| crystal | symmetry | case | functional | remark | result |
|---|---|---|---|---|---|
| La4SnSbSe2 | P2/m | neutral Sb-on-Se antisite (site 2 of 2), 32-atom cell | GGA-PBEsol | - | density of states within about 0.4 eV of the Fermi level 0.378 states/eV per atom |
| Ru2PtCuAl2 | Cmmm, orthorhombic | V_Al× center, 24-atom cell | HSE06 hybrid DFT | - | density of states within about 0.4 eV of the Fermi level 0.612 states/eV per atom |
| Pd3PtCd2 | P4/mmm | - | MS-B86bl | - | density of states within about 0.4 eV of the Fermi level 0.763 states/eV per atom |
| lanthanum platinum bismuthide | P63mc, hexagonal | V_Pt× center, 54-atom cell | SG4 | doubtful | density of states within about 0.4 eV of the Fermi level 0.382 states/eV per atom |
| La2Ru3Fe | R-3m, rhombohedral | La_Fe× center, 24-atom cell | r2SCAN meta-GGA | - | density of states within about 0.4 eV of the Fermi level 0.881 states/eV per atom; spin polarisation near the Fermi level -23.30 %; net spin moment of the cell 13.56 μB; largest spin moment on one atom 2.984 μB |
| Ca2Pd9Bi | P4/mmm, tetragonal | - | WC | - | density of states within about 0.4 eV of the Fermi level 0.666 states/eV per atom |
| PtNi2 | C2/m, monoclinic | Co_Ni center (next to 8 Ni and 4 Pt), 1 in 24 | GGA-PBEsol | - | density of states within about 0.4 eV of the Fermi level 1.466 states/eV per atom; spin polarisation near the Fermi level -46.39 %; net spin moment of the cell 21.32 μB; largest spin moment on one atom 1.896 μB |
| Pt7Cu5 | P4mm, tetragonal | Ag_Cu center (site 3 of 5), 20% Ag | GGA-PBEsol | - | density of states within about 0.4 eV of the Fermi level 0.977 states/eV per atom |
| L12 zirconium trialuminide | Pm-3m, cubic | Nb_Zr center, 1 in 8 | GGA-PBEsol | - | density of states within about 0.4 eV of the Fermi level 0.455 states/eV per atom |
| CoNi4O8 | C2/m, monoclinic | Pd_Ni center (site 3 of 3), 1 in 8 | r2SCAN meta-GGA | doubtful: two programs disagree under PBEsol | density of states within about 0.4 eV of the Fermi level 0.306 states/eV per atom; spin polarisation near the Fermi level 54.08 %; net spin moment of the cell 6.001 μB; largest spin moment on one atom 1.482 μB |
| Ca2Rh3AlSi4 | P-4m2 | neutral Si vacancy (site 1 of 3), 30-atom cell | r2SCAN meta-GGA | - | density of states within about 0.4 eV of the Fermi level 0.469 states/eV per atom |
| Hf4BN2 | Cmcm, orthorhombic | S_N center, 1 in 12 | BEEF-vdW | - | density of states within about 0.4 eV of the Fermi level 0.376 states/eV per atom |